{"formula": "chlorinated (-111)-oriented slab of monoclinic HfO2 with 9.2 × 10¹⁴ chlorine atoms per cm²", "case": "reaction Hf(acac)* + Cl* + Hacac(g) → Hf(acac)2* + HCl(g) at a top Hf atom (originally bonded to 4 O and 3 Cl), surface unit cell of 1.31 nm²", "xc": "ωB97M-V//r²SCAN+rVV10", "remark": "not checked against measurements; includes the strain of a crowded layer; may include a rearrangement of the surface", "reaction energy of the ligand's uptake [eV]": -0.66}
{"formula": "ZrF4 (β polymorph), (-111) surface", "case": "reaction Zr(OCH3)* + F* + Si(CH3)3(OCH3)(g) → Zr(OCH3)2* + SiF(CH3)3(g) at a top Zr atom (originally bonded to 6 F), surface unit cell of 1.80 nm²", "xc": "HSE06-D3(BJ)//r²SCAN+rVV10", "remark": "not checked against measurements", "reaction energy of the ligand's uptake [eV]": -0.20}